Simulation summary

PBE0 predicts that ordered Sc₀.₆₂₅Al₀.₃₇₅N (#156) has a computed band gap of 3.27 eV.